{"formula": "alpha-hexacelsian (BaAl2Si2O8)", "xc": "PBEsol", "remark": "without LO-TO splitting", "highest-frequency Γ mode without LO–TO splitting [cm^-1]": 1158}